trigonal La4Sn2BrCl3 in P3m1, trigonal, gap: HSE06, wavelength: 589, thickness: 500
functional: r2SCAN+rVV10 with independent particles and HSE06's gap, where absorption reaches 1 per μm
remark: by direct transitions alone, 0.41 eV above the indirect gap
photon energy at which the absorption coefficient reaches 1 μm⁻¹: 0.86 eV

monoclinic Cs2NaCuSe6 in C2, monoclinic
functional: r2SCAN+rVV10
D_calc: 4.45 g/cm3
cohesive energy (E_coh): 2.99 eV atom⁻¹

rhombohedral GdAB (GdAl3(BO3)4) in R32, rhombohedral
functional: DFT-PBE
total magnetic moment per atom: 0.35 μB/atom

orthorhombic Y2MnCrO7 in Imma, orthorhombic
functional: r2SCAN+U
total magnetic moment per atom: 0.45 μB/atom

monoclinic Na4AgTeO6 in C2/m, monoclinic
functional: DFT-r2SCAN
calculated minimum direct band gap: 0.84 eV

orthorhombic AgTlPo in Pnma, orthorhombic
functional: r2SCAN+rVV10
B0: 41 GPa

monoclinic vanadium fluorophosphate (V(PO4)F) in C2/c, monoclinic
functional: r2SCAN+U
ΔEf: -2.58 eV atom⁻¹

tetragonal LuCrO4 in I41/a, tetragonal
functional: DFT-r2SCAN
total magnetic moment per atom: 0.00 μB/atom

hexagonal GdCo5 in P6/mmm, hexagonal
functional: DFT-PBE
ΔEf: -0.10 eV atom⁻¹

hexagonal NaCu4Te4 in P-6m2, hexagonal
functional: DFT-r2SCAN
D_calc: 5.90 g/cm3
energy above the lowest-energy combination of other phases: 26 meV per atom
cohesive energy (E_coh): 3.10 eV atom⁻¹
D(EF): 0.23 per eV per atom

tetragonal Co2Al3Si3 in I-4m2, tetragonal
functional: DFT-r2SCAN
volume per atom: 14.7 Å^3/atom

KCdP in P63/mmc
functional: DFT-r2SCAN
volume per atom: 27.8 Å^3/atom